{"compound": "triclinic Zr7GeO16", "space_group": "P1, #1", "method": "r²SCAN", "bulk modulus B [GPa]": 186}
{"compound": "cubic Ca26NiO27", "space_group": "Fm-3m, #225", "method": "r²SCAN", "bulk modulus B [GPa]": 119}
{"compound": "Th5Pd2", "space_group": "C2/c", "method": "r²SCAN", "bulk modulus B [GPa]": 70}
{"compound": "tetragonal Fe2Pd5", "space_group": "I4/mmm, #139", "method": "r²SCAN", "bulk modulus B [GPa]": 179}
{"compound": "triclinic LiCr(PO4)F", "space_group": "P-1, #2", "method": "r²SCAN+U", "bulk modulus B [GPa]": 98}
{"compound": "monoclinic Sc8As3Se4", "space_group": "C2/m, #12", "method": "r²SCAN", "bulk modulus B [GPa]": 83}
{"compound": "rhombohedral Ti8C4O3", "space_group": "R-3m, #166", "method": "r²SCAN", "bulk modulus B [GPa]": 218}
{"compound": "tetragonal Lu2Mn3Si5", "space_group": "P4/mnc, #128", "method": "r²SCAN", "bulk modulus B [GPa]": 109}